| compound | symmetry | system | functional | density of states within about 0.4 eV of the Fermi level [states/eV per atom] |
|---|---|---|---|---|
| Nb3Si2 | P4/mbm | Pt substituting for Si, 1 in 12 | HSE06 | 0.368 |